Computed values

interstitial indium near the interface between amorphous Al<sub>2</sub>O<sub>3</sub> and the underlying amorphous InGaZn<sub>4</sub>O<sub>7</sub>, 1.6 Å into amorphous InGaZn<sub>4</sub>O<sub>7</sub> from interface 2, bonded to 5 O at charge +3 and to 4 O + 1 Zn at charge +1; HSE06 (remark: one site in one model; one charge is only metastable; the glass itself may hold the carrier; includes a wider rearrangement of the stack; the defect moves or rebonds away from this site; not converged with the cell's size; its depth differs with its charge; this method missed its lab check; includes rebonding); vertical charge transition level above the VBM of amorphous InGaZn<sub>4</sub>O<sub>7</sub> (charge +2 → +3): 1.28 eV; E<sub>relax</sub> after vertical transition (+2 → +3): 1.59 eV; configuration coordinate displacement ΔQ for the +3/+2 transition: 65.2 amu^½ Å